Calculated properties

## tetragonal La₄As₃ in #139
isotropic Eliashberg theory in r2SCAN results
r2SCAN superconducting transition temperature from isotropic Eliashberg theory: 0.8 K
measured: La4As3 (anti-Th3P4 type, I-43d): superconducting temperature 0.65 K

## rhombohedral NaLiPbSnBi₆ in #160
r2SCAN+rVV10 results
decomposition energy (negative if stable): 39 meV/atom
total density of states (TDOS) at E_F: 0.075 per eV per atom

## Sr7LaTa6V2O24 in R32, wavelength: 555, thickness: 200
r2SCAN results
smallest principal plasma frequency ħω_p: 2.16 eV
middle principal plasma frequency normalised by the highest: 1
width of the transparency window above the lowest plasmon: 0.05 eV
reflectance at 555 nm: 10 %
localised surface plasmon Q factor (−ε_1/ε_2) for 555 nm light: 0.00
CIELAB lightness: 41

## tetragonal WFe₂B₂ in #136
r2SCAN, with independent particles results
extinction coefficient κ of the film at a wavelength of 193 nm: 2.22
index of refraction of the film at 193 nm: 1.96
thickness for OD 3 at 193 nm: 48 nm

## monoclinic Al₄As₂S₃ in #9
r2SCAN+rVV10 results
average volume per atom: 22.4 A^3/atom

## monoclinic Ge₃P₅ in #12, (203̄) facet
r2SCAN results
remark: may be polar
E_surf: 0.43 J/m^2

## C5A3 (pentacalcium trialuminate)
r2SCAN results
modulus of rigidity (G): 50 GPa
elastic modulus (E): 130 GPa

## chalcopyrite ZnGeSb₂, (112) facet
r2SCAN+rVV10 results
remark: may be polar
E_surf: 0.72 J/m^2

## rhombohedral AlTi(BO₃)₂ in #148
r2SCAN+U results
fully quasiharmonic direction-averaged coefficient of linear thermal expansion at room temperature (r²SCAN+U): 5.6 10⁻⁶/K
fraction of the positive contribution to thermal expansion canceled by modes with negative Grüneisen parameters at room temperature (r2SCAN+U): 0.00 %
r2SCAN+U lattice thermal conductivity divided by linear CTE at room temperature: 4.97 MW/m

## tetragonal Ca₈FeGe in #129, (109) facet
r2SCAN results
E_surf: 0.59 J/m^2

## cubic Ag₃Ge₅P₆ in #217
r2SCAN results
K_0: 73 GPa

## orthorhombic W₂IrB₂ in #71
r2SCAN, intrinsic part, bands filled at 300 K results
spin-Hall conductivity (SHC) at the r²SCAN level: -32 ħ/e S/cm
r2SCAN spin Hall conductivity with spin polarization parallel to the spin current: 134 ħ/e S/cm

## monoclinic Pd₃SnO₈ in #12
r2SCAN results
K_0: 47 GPa

## tetragonal Lu₂CrTh₃O₁₂ in #111
HSE06 results
calculated E_gap: 3.41 eV

## monoclinic MgCd₂ZnSb₄ in #4, temperature: 300
Boltzmann equation in r2SCAN results
average κ_L at room temperature (BTE, r2SCAN): 1.18 W/mK
κ_lat along the lowest-conductivity axis (T = 300 K, BTE, r²SCAN): 1.03 W/mK
ratio of largest to smallest principal lattice thermal conductivity at room temperature from the phonon Boltzmann equation at the r²SCAN level: 1.27
⟨Γ/ω⟩ (phonon BTE, r2SCAN, 300 K): 4.04 %
off-diagonal share of the lattice thermal conductivity at room temperature from r2SCAN Boltzmann transport: 10.54 %

## orthorhombic SrHgSiS₄ in #34
TASK results
calculated E_g^dir − E_g (TASK): 0.21 eV

## orthorhombic PaReCo in #74
r2SCAN results
average volume per atom: 16.8 A^3/atom

## rhombohedral KNaTa₂O₆ in #146
r2SCAN+rVV10 results
formation energy: -2.94 eV atom⁻¹

## tetragonal Cs₂MgH₂F₂ in #139
HSE06 results
magnetization M: 0.00 Bohr magnetons per atom

## stannite Cu2CdSiTe4 in I-42m
HSE06 results
magnetization M: 0.00 Bohr magnetons per atom

## monoclinic As₂TeO₈ in #14
r2SCAN+rVV10 results
average volume per atom: 11.4 A^3/atom

## orthorhombic Al₉Sb₅Te₆ in #25
r2SCAN+rVV10 results
K_0: 31 GPa

## CuAu-I ordered InGaAs₂ in #115
r2SCAN+rVV10 results
average volume per atom: 25.2 A^3/atom

## tetragonal ReGaGe in #129
r2SCAN+rVV10 results
K_0: 210 GPa